Computed values

| formula | system | functional | remark | result |
|---|---|---|---|---|
| In2O3 (Ia-3) with Ti on 3.12% of the In sites (9.5×10²⁰ cm⁻³) | periodic array of neutral dopants, site beside 6 O, at the undoped r2SCAN lattice, site symmetry 2, no spin-orbit coupling | LAK on r2SCAN geometries | not checked against measurements; another form is close in energy, and other methods may prefer it | electron Fermi energy referenced to the conduction band edge 1.120 eV |
| isolated Mo adatom at the A-type step (square microfacet) of Cu(111) | - | transition-state theory on PBEsol with r2SCAN+rVV10's prefactor | the same calculation in r2SCAN+rVV10 missed its lab check on barriers; the adatom is metastable, as it's lower once it enters or rearranges the surface | Γ_edge per path for hops along the step foot at 25 °C 7.1e+06 s⁻¹; Γ_edge per path for hops along the step foot at 100 °C 9.2e+07 s⁻¹; Γ_edge per path for hops along the step foot at 250 °C 1.7e+09 s⁻¹; Γ_edge per path for hops along the step foot at 400 °C 8.7e+09 s⁻¹ |
| the aqueous cleavage of the Sn-O bond of Sn(OH)3-OIn(OH)2(H2O) (a cluster model of an oxide of In, Ga, Zn or Sn, such as IGZO or ITO) by HCl | 3 further explicit waters, etchant at 1 mol/L, its parts already together, a path on which the metal first binds the new group | B3LYP-D4/C-PCM | this method missed its lab check; the metal has fewer neighbors than in many solids, so may react far more easily than its film; the metal may hold too few waters; ωB97M-V's barriers on metals are below measured ones; forms with a further bridge, which can be much lower, were left out | free energy rise between the two structures that determine the ωB97M-V barrier (25 °C) 56.2 kJ/mol |
| single Mo adatom on a 2-ML pseudomorphic Pd film on Mo(110) | - | RPBE | the same calculation in r2SCAN+rVV10 missed its lab check on metal adatoms; the adatom is metastable, as it's lower once it enters or rearranges the surface; the adatom is partly embedded, or the surface buckles under it; the added element's arrangement is assumed | adsorption energy relative to the free atom (negative = bound) -3.648 eV |